We ran rev-vdW-DF2//r2SCAN+rVV10 on the reaction O-WCl4* + H2 → O-WHCl3* + HCl (co-reactant's ligand exchange; following O-H* + WCl5 → O-WCl4* + HCl; the grafted W is bonded to one O and one OH of the surface) on hydroxylated α-cristobalite SiO$_{2}$(101) with 4.9 single silanols per nm² (1.63 nm² cell) (remark: not checked against measurements) and found that its reactant adsorption energy (negative if bound) is -0.08 eV, its reaction energy from separated reactants to separated products is 1.05 eV, its reaction energy from separated reactants to separated products, best site found is 1.01 eV, its ΔE$_{rxn}$ from the separated reactants to the adsorbed products, prior to desorption is 0.82 eV and its desorption energy of the gaseous product is 0.23 eV. When the etch step (*Si)SiF3 + Cl(g) → *Si• + SiClF3(g) (Cl• breaking the last Si-Si back bond; once the site has reacted with 2 F2) on Si(111) with one F on each top Si atom (1.15 nm² cell) is calculated with rev-vdW-DF2//r2SCAN+rVV10 (remark: not checked against measurements; an adsorbed atom starts beneath the surface; without the halogen atom's spin-orbit coupling), the reactant adsorption energy before reaction (negative means binding) is -0.17 eV and the reaction energy from the separated reactants to the separated products is -2.82 eV.